Calculated properties

tetragonal In2 Po4 Ra1 (I422, no. 97) by r2SCAN, harmonic => min ω_opt(Γ) (r2SCAN, < 0 if imaginary) 17 cm-1, highest q = 0 phonon frequency from the analytic part of the r2SCAN dynamical matrix 164 cm-1, lowest cell-doubling phonon frequency (r2SCAN, negative if imaginary) 19 cm-1, wavenumber of the largest imaginary mode at the r²SCAN level (written as negative, 0 if absent) 0 cm-1, highest phonon frequency calculated with r2SCAN 167 cm-1, first moment of the normalized r2SCAN phonon density of states 76 cm-1
Rb2AuBi (Cmcm) by r2SCAN meta-GGA => ε_elec from r2SCAN 7.38
cubic Be1 P1 Ru1 (F-43m, no. 216) by r2SCAN meta-GGA => formation energy per atom -0.1 eV atom⁻¹
Ruddlesden-Popper Ba2ZrO4 (I4/mmm, no. 139) by diffusion Monte Carlo on cohesion (with LDA's fixed nodes, against r2SCAN) => change in cohesive energy on going from DFT to diffusion QMC -0.07 eV atom⁻¹
KSrTiRuO6 (F-43m) by r2SCAN+rVV10 => J_s 0.00 T
ZnMn4Fe2O7 (C2/m), element: Fe by r2SCAN meta-GGA => range of ⁵⁷Fe Mössbauer isomer shifts across sites 0.00 mm/s, line separation of the ⁵⁷Fe quadrupole doublet 2.46 mm/s
rhombohedral Ba2 O6 Pa1 Y1 (R-3, no. 148) by r2SCAN meta-GGA => formation energy per atom -3.6 eV atom⁻¹
tetragonal Cu1 In1 S4 Si1 (I-4, no. 82) by r2SCAN meta-GGA => calculated energy band gap 1.8 eV